Q: What does r2SCAN+rVV10 give for C16H20Cu2MgN2O22 (P-1)?
A: The slope of Eg versus pressure is -7.9 meV/GPa, the calculated band gap volume deformation potential is 0.19 eV, the calculated volume deformation potential of the minimum direct band gap is 0.10 eV and the hydrostatic bulk modulus is 23.9 GPa.

Task: estimate the r2SCAN meta-GGA result for AgF (Pmmn, orthorhombic).
Answer: average volume of silver atoms by Bader partitioning 16.9 Å³ and average volume of fluorine atoms by Bader partitioning 11.7 Å³